Simulation summary

compound & case & theory & remark & result \\
\hline
α-cristobalite SiO$_{2}$(101) surface with 4.9 single silanol groups per nm² & band of the Si-O stretch of O bonded to Mo and Si (mixed with the Mo-O stretch of O bonded to Mo and Si; one mode per cell) at the reacting site after the step O-MoCl4* + H2S → O-MoCl3(SH)* + HCl (earlier: MoCl5 binds at O-H and loses Cl as HCl), cell covering 1.6 square nanometres & r2SCAN+rVV10 & not checked against measurements; the product may have lower forms & infrared intensity per cell for polarization perpendicular to the surface 480 km/mol \\
Si(001)-2×1 with all other surface sites capped by H & band of the antisymmetric deformation of GeH3 bonded to Sn (mixed with the antisymmetric deformation of GeH3 bonded to Si; 2 modes per cell) at the reacting site after the step Ge2H6(g) → GeH3* + GeH3* (at the two atoms of one dimer (bare Si and bare Sn)), cell covering 2.4 square nanometres & rev-vdW-DF2 & not checked against measurements; the product may have lower forms & infrared intensity per cell for polarization perpendicular to the surface 3.8 km/mol \\
zinc-blende ZnS(110), with one H2S for each top Zn, a third of them split into SH and H & band of the bend of SH bonded to Zn (one mode per cell) at the reacting site before the step S-H* + HfCl4 → S-HfCl3* + HCl, 1.2 nm² cell & r2SCAN+rVV10 & not checked against measurements & infrared intensity per cell for polarization perpendicular to the surface 5.7 km/mol \\
hydroxylated monoclinic HfO$_{2}$(001) (bridging OH density 7.6 nm⁻²) & band of the antisymmetric Hf-O stretch of OH bonded to two Hf (4 modes per cell) at the reacting site after the step O-H* + MoO2Cl2 → O-MoO2Cl* + HCl, cell covering 1.1 square nanometres & DFT (PBEsol) & not checked against measurements; the product may have lower forms; less sure, as it couples to atoms that were held; rough, from few k-points & infrared band strength per cell, summed over the two in-plane axes 940 km/mol \\
hydroxylated hexagonal La$_{2}$O$_{3}$(0001) surface with 10.0 OH/nm² & band of the antisymmetric La-O stretch of O bonded to Hf and three La (one mode per cell) at the reacting site after the step O-HfCl3* + H2O → O-HfCl2(OH)* + HCl (earlier: HfCl4 binds at O-H and loses Cl as HCl), cell covering 1.2 square nanometres & DFT (PBEsol) & not checked against measurements; one of several forms of this termination; the product may have lower forms; less sure, as it couples to atoms that were held & infrared intensity per cell for polarization perpendicular to the surface 0.0 km/mol \\
clean Ru(0001) surface & band of the bend of CH bonded to two C and Ru (the 6th highest in wavenumber of 6 such; 2 modes per cell) at the reacting site before the step C5H5* + H* → CpH (earlier: CpH dissociates at a bond to H), cell covering 1.0 square nanometres & rev-vdW-DF2 & not checked against measurements & infrared intensity per cell for polarization perpendicular to the surface 13 km/mol \\
hydroxylated α-Al$_{2}$O$_{3}$(0001) surface with 15.3 bridging OH groups per nm² & band of the antisymmetric Al-O stretch of O bonded to three Al (one mode per cell) at the reacting site after the step O-SiMe3* + Al2Me6 → O-Al2Me5* + SiMe4 (earlier: SiMe3(NMe2) binds at O-H and loses NMe2 as HNMe2), cell covering 1.4 square nanometres & DFT (PBEsol) & not checked against measurements; the product may have lower forms & infrared intensity per cell for polarization perpendicular to the surface 23 km/mol \\
clean Mo(110) surface & band of the symmetric Mo-N stretch of NH2 bonded to two Mo (2 modes per cell) at the reacting site after the step N2H4 → NH2* + NH2* (N2H4 dissociates at its N-N bond), cell covering 1.1 square nanometres & rev-vdW-DF2 & not checked against measurements; the product may have lower forms & infrared intensity per cell for polarization perpendicular to the surface 1.5 km/mol \\